Calculated properties

a lone phosphorus adatom on otherwise adsorbate-free β-Mo2N(001) was studied in rev-vdW-DF2, where its minimum adatom–N distance at the TS of the lowest-barrier hop equals 2.15 Å, its zTS − z_top(clean) for the lowest-barrier hop equals 1.53 Å, its QTAIM (Bader) charge at the saddle point of the lowest-barrier hop equals -0.27 e and its abs(ms) of the adatom from Hirshfeld partitioning, saddle point of the lowest-barrier hop equals 0.00 μ_B.